With optB88-vdW//r2SCAN+rVV10, we obtain for the reaction F* + MoO2Cl2 → MoO2FCl2* (bound by one of its O in the place of that F) on TiN(111), with a full layer of F in the places of the next N (0.93 nm² cell) (remark: r2SCAN+rVV10 missed its lab check on barriers; a higher saddle may lie on the way; includes a rearrangement of the surface; the saddle may be that of another motion) a reaction barrier from the adsorbed state of 0.02 eV.
With rev-vdW-DF2//r2SCAN+rVV10, we obtain for the reaction C2F3O2* + H2O → CF3COOH + OH* at a full inhibitor layer of CF3COOH (bound by CF3COOH → C2O2F3* + ½ H2; 6.1 per nm²) on bare Cu(111) (1.48 nm² cell) (remark: r2SCAN+rVV10 missed its lab check on layers' densities and losses; includes a rearrangement of the surface) a reaction barrier from the adsorbed state of 0.70 eV.
Calculations on the reaction Mo(NtBu)2(NMe2)2 → Mo(NtBu)(NMe2)2* + NtBu* (Mo(NtBu)2(NMe2)2 = bis(tert-butylimido)bis(dimethylamido)molybdenum) on bare Co(0001) (1.47 nm² cell) with optB88-vdW//r2SCAN+rVV10 (remark: r2SCAN+rVV10 missed its lab check on barriers; a higher saddle may lie on the way) yield a reaction barrier from the adsorbed state of 0.13 eV and an energy of the transition state with respect to the separated reactants of -2.20 eV.
Calculations on the reaction C4H12NOSi* + H2O → C4H13NOSi + OH* at a full inhibitor layer of bis(dimethylamino)dimethylsilane (bound by SiMe2(NMe2)2 + H* → SiC4H12N* + C2H7N; 2.0 per nm²) on amorphous MoO₃ with 4.1 OH/nm² (model of the native oxide on Mo) (1.46 nm² cell) with r2SCAN+rVV10 (remark: this method missed its lab check on layers' densities and losses; from a constrained structure, not a true saddle; one patch of a glass that a learned potential made) yield a reaction barrier from the adsorbed state of 1.60 eV and an energy of the transition state with respect to the separated reactants of 0.70 eV.